DFT results

r2SCAN meta-GGA predicts that monoclinic BaMg11Al (C2/m, monoclinic) has an Al quadrupolar coupling constant CQ (absolute value) of 2.22 MHz and a frequency of the uppermost Al NQR line of 0.591 MHz.

r2SCAN meta-GGA predicts that tetragonal BaRhPtSn2 (P4/nmm, tetragonal) has a calculated band gap of 0.00 eV.

r2SCAN+rVV10 predicts that monoclinic Rb2TlBiBr6 (P2_1/c, monoclinic) has a Bader partial charge averaged over Rb sites of 0.86 e, a Bader partial charge averaged over Tl sites of 0.68 e, a Bader partial charge averaged over Bi sites of 1.52 e and a Bader partial charge averaged over Br sites of -0.65 e.

r2SCAN+rVV10 gives hexagonal Mo2Te3Se (P-6m2, hexagonal) a bulk modulus of 42 GPa.

r2SCAN+rVV10 gives triclinic C26H42Cl4N4O (P1, triclinic) a volume per atom of 8.8 A^3/atom.

r2SCAN meta-GGA gives CuMn4O8 (C2/m) an avg. spin mag. moment per Cu (own + induced) of 0.77 μB.

r2SCAN+rVV10 predicts that orthorhombic CsNaTl2Cl4 (Imma, orthorhombic) has a calculated direct gap Eg^dir of 3.39 eV and a calculated energy gap including spin-orbit interaction of 2.95 eV.

r2SCAN meta-GGA gives Ti6BiN (R-3m) a n(N 2p) per atom summed over filled states of 4.1 and an occupied N 2p band center relative to the Fermi level of -5.73 eV.

r2SCAN+U predicts that monoclinic Ca2MgNpO6 (P2_1/c, monoclinic) has a dNN(Np–O) of 2.06 angstrom, a dNN(Mg–O) of 2.10 angstrom and a dNN(Ca–O) of 2.33 angstrom.

r2SCAN meta-GGA predicts that orthorhombic Sc2CrTeO8 (Cmmm, orthorhombic) has a stiffness coefficient c44 of 50.1 GPa, a stiffness coefficient c55 of 151 GPa and a stiffness coefficient c66 of 41.1 GPa.

r2SCAN meta-GGA predicts that ZrFeCoSn (F-43m) has a n(Sn 5s) per atom summed over filled states of 1.3, an occupied Sn 5s band center relative to the Fermi level of -8.77 eV, a n(Sn 5p) per atom summed over filled states of 3.1 and an occupied Sn 5p band center relative to the Fermi level of -3.85 eV.

r2SCAN+rVV10 predicts that triclinic C15H16N2O2 (P-1, triclinic) has an effective electron mass at 9° to the a direction of 36 m_0 and an electron effective mass at 11° from the c axis of 45 m_0.

r2SCAN meta-GGA predicts that MgAg14Sb (Amm2) has a Vzz(Mg) of -0.49 ×10²¹ V/m², a ηQ(Mg) of 0.33, a Mg quadrupolar coupling constant CQ (absolute value) of 2.34 MHz, a frequency of the uppermost Mg NQR line of 0.687 MHz, a Vzz(Sb) of -10.5 ×10²¹ V/m² and a ηQ(Sb) of 0.32.

r2SCAN meta-GGA predicts that cubic Mg3Au4Sn (Im-3m, cubic) has a real dielectric function ε1(633 nm) of -26 and an imaginary part of the dielectric constant at a wavelength of 633 nm of 13.

r2SCAN meta-GGA predicts that orthorhombic Nb4GeC2 (Cmcm, orthorhombic) has a n(C 2p) per atom summed over filled states of 3.2 and an occupied C 2p band center relative to the Fermi level of -4.51 eV.

r2SCAN meta-GGA predicts that hexagonal IrGe (P6_3/mmc, hexagonal) has a product of resistivity and electron mean free path along the least favourable axis of 12.7 ×10⁻¹⁶ Ω m².